HSE06-D3(BJ)//r2SCAN+rVV10 run on α-cristobalite SiO2(101) with 4.9 Si-H per nm², etch step (*O)3SiH + HCl(g) → (*O)3SiCl + H2(g) (HCl replacing H), 1.63 nm² cell finished: calculated E_gap (thin slab, incl. surface states, before reaction) = 8.43 eV, vacuum-aligned HOMO level of the starting slab = -8.94 eV, energy of the lowest unoccupied state of the initial slab, referenced to vacuum = -0.51 eV, calculated gap between the highest occupied and lowest unoccupied levels of the thin slab at the TS, including surface states = 6.73 eV, calculated electronic gap of the thin product slab (surface states included, no gas-phase products present) = 8.40 eV, position of the slab's highest occupied electronic level after the step and loss of any gaseous product (vacuum level set to zero) = -9.02 eV
HSE06-D3(BJ)//r2SCAN+rVV10 run on NH2/NH-terminated a-Si3N4 (4.3 NH2 nm⁻², 4.3 NH nm⁻²), etch step (*N)3Si(NH2) + HF(g) + NH3(g) → (*N)3SiF + NH3(g) + NH3(g) (HF replacing NH2, with NH3 as the proton's relay), initial coordination shell of the reacting Si: 4 N at 1.72, 1.75, 1.77 and 1.77 Å, scissile bond 1.72 Å, supercell area 1.16 nm² (remark: one patch of a glass that a learned potential made; one site of one small amorphous model; the surface is metastable, as it has a lower form) finished: calculated E_gap (thin slab, incl. surface states, before reaction) = 4.34 eV, vacuum-aligned HOMO level of the starting slab = -5.17 eV, energy of the lowest unoccupied state of the initial slab, referenced to vacuum = -0.83 eV
HSE06-D3(BJ)//r2SCAN+rVV10 run on (2×1)-reconstructed Si(100) surface with each dimer atom capped by a single H, etch step (*O)2(*SiH)SiH + F2(g) → (*O)(*SiH)SiHF + *OF (F2 breaking the Si-O back bond; O inserted in two of its back bonds), simulation cell of 1.18 nm² (remark: its k-points omit Γ, so the gap may be too wide) finished: calculated E_gap (thin slab, incl. surface states, before reaction) = 2.23 eV, vacuum-aligned HOMO level of the starting slab = -5.53 eV, energy of the lowest unoccupied state of the initial slab, referenced to vacuum = -3.29 eV, calculated electronic gap of the thin product slab (surface states included, no gas-phase products present) = 2.23 eV, position of the slab's highest occupied electronic level after the step and loss of any gaseous product (vacuum level set to zero) = -5.80 eV, vacuum-referenced energy of the slab's lowest unoccupied state after reaction and desorption of any volatile product = -3.57 eV
r2SCAN+rVV10 run on Si0.5Ge0.5(100)-(2×1), with one Cl on each dimer atom, etch step (*Si)2SiCl2 → the surface without it + SiCl2(g) (SiCl2 leaving; once the site has reacted with 1 Cl2), at the Si that starts bonded to Cl at 2.04, Cl at 2.06, Si at 2.33 and Si at 2.33 Å, whose 2.33 Å bond breaks, 1.22 nm² cell (remark: includes the strain of a crowded layer; its k-points omit Γ, so the gap may be too wide; one random arrangement of the alloy) finished: calculated E_gap (thin slab, incl. surface states, before reaction) = 1.42 eV, calculated electronic gap of the thin product slab (surface states included, no gas-phase products present) = 0.78 eV